Crystal, Space group, System, Functional, Remark, Result, observed
Cr2Sr3O8, "R-3m, no. 166", "+1.5% uniaxial strain along [0001], other dimensions held", r2SCAN, -, mean density of states in a window of roughly ±0.4 eV centred on EF 0.381 states/eV per atom; spin polarization around the Fermi energy 100 %; maximum spin magnetic moment on a single atom 1.004 μB; energy relative to the unstrained structure 1.740 meV atom⁻¹; uniaxial normal stress (compression negative) 2.939 GPa, -
Al2PtRh2IrMn2, "P-4m2, no. 115", P-4m2 order with 100% unlike pairs, PBEsol, -, mean density of states in a window of roughly ±0.4 eV centred on EF 0.399 states/eV per atom; spin polarization around the Fermi energy 44.85 %; maximum spin magnetic moment on a single atom 3.598 μB, -
CrS, "P6_3/mmc, no. 194", -, PBEsol+SOC, -, mean density of states in a window of roughly ±0.2 eV centred on EF 0.709 states/eV per atom; maximum spin magnetic moment on a single atom 2.325 μB; maximum absolute local orbital moment 0.018 μB, "CrS (C2/c): ordered moment 3.4 μB (for Cr, 77 K)"
SnO, "Cmce, no. 64", -, HSE06@PBE, -, computed E_gap 2.09 eV, "SnO (P4/nmm): band gap 0.7 eV (indirect, optical absorption)"
SnTi2S4Te2, "Cm, no. 8", -, r2SCAN+rVV10, -, V/N 24.7 Å3/atom, -
Al3In2P5, "R3m, no. 160", +2% biaxial strain in the (0001) plane, PET-MAD-S 1.6 (machine-learned potential), -, "energy relative to the unstrained structure 9.113 meV atom⁻¹; average in-plane normal stress (+ tensile, − compressive) 3.105 GPa", -
B4BiAsSb2, "Amm2, no. 38", +0.8% biaxial strain in the (001) plane, HSE06, -, V/N 17.5 Å3/atom, -
In6PAs5, R3, -, r2SCAN, doubtful: the gap is so narrow that the bands may be inverted, effective mass of electrons 0.02 m0, -
WIn6O12, "R-3, no. 148", +5.4% shear strain between [1-100] and [0001], mBJ, -, computed direct band gap 3.954 eV, -
Ga4Pd3CoSr2, "P-4m2, no. 115", -, PET-OMat-S (machine-learned potential), -, V/N 19.9 Å3/atom, -
Cu3PtY2La2, "Pmm2, no. 25", Pmm2 order with 25% unlike pairs, HSE06, doubtful: it includes the strain energy of another functional's geometry, ΔE relative to the Pmm2 ordered structure (75% unlike pairs) 2.004 meV atom⁻¹, -
Ga4HfZr, "P6/mmm, no. 191", -, r2SCAN+SOC, -, mean density of states in a window of roughly ±0.2 eV centred on EF 0.161 states/eV per atom, -